First-principles data

Calculations on Cu2HgGeTe2SSe in Cm (under uniaxial strain of +2.4% in the [001] direction, other dimensions fixed) with DFT (PBEsol) yield a lowest q = 0 optical phonon frequency ν_opt (minus sign if imaginary) of 30.79 cm-1.
With rVV10, we obtain for LaFCl2 in P63/mmc a lowest q = 0 optical phonon frequency ν_opt (minus sign if imaginary) of 25.49 cm-1.
With DFT (PBEsol), we obtain for CoNi3Ga4Ge4 in I-42m (under uniaxial strain of -3.6% in the [110] direction, other dimensions fixed) a lowest q = 0 optical phonon frequency ν_opt (minus sign if imaginary) of 91.26 cm-1.
With HSE06+D3, we obtain for YSeI in Pmmn (-3% biaxial strain parallel to (001), zero out-of-plane strain) a lowest q = 0 optical phonon frequency ν_opt (minus sign if imaginary) of 39.22 cm-1.
Calculations on TiMnRhSi in F-43m with HSE06 hybrid DFT yield a lowest q = 0 optical phonon frequency ν_opt (minus sign if imaginary) of 277.4 cm-1.
With DFT (PBEsol), we obtain for TeSnO4 in P213 a lowest q = 0 optical phonon frequency ν_opt (minus sign if imaginary) of -40.48 cm-1.
With r2SCAN meta-GGA, we obtain for ScGa2AlN4 in Cmmm (biaxially strained by +2% in the (010) plane) a lowest q = 0 optical phonon frequency ν_opt (minus sign if imaginary) of 122.2 cm-1.
With r2SCAN meta-GGA, we obtain for CsRb5Au2Br4 in C2/m (-0.5% biaxial strain in the (001) plane) a lowest q = 0 optical phonon frequency ν_opt (minus sign if imaginary) of 32.66 cm-1, an average high-frequency dielectric constant of 2.789 and an isotropically averaged refractive index n(λ → ∞) of 1.670.
Calculations on Hg4ZnS2Te3 in R3m with DFT (PBEsol) yield a lowest q = 0 optical phonon frequency ν_opt (minus sign if imaginary) of 15.84 cm-1.
Calculations on Sr4Ga6O12Te in I-43m (in the unit cell of Sr4Al6O12Te) with MACE-MPA-0 (machine-learned potential) yield a lowest q = 0 optical phonon frequency ν_opt (minus sign if imaginary) of -54.67 cm-1.
Calculations on RbK3Zn2As2H2 in Pm (under uniaxial strain of -3.6% in the [001] direction, other dimensions fixed) with r2SCAN meta-GGA yield a lowest q = 0 optical phonon frequency ν_opt (minus sign if imaginary) of 49.62 cm-1, an average high-frequency dielectric constant of 5.227 and an isotropically averaged refractive index n(λ → ∞) of 2.286.
With r2SCAN+rVV10, we obtain for Sn3Se4Te2 in P-3m1 a lowest q = 0 optical phonon frequency ν_opt (minus sign if imaginary) of 16.99 cm-1.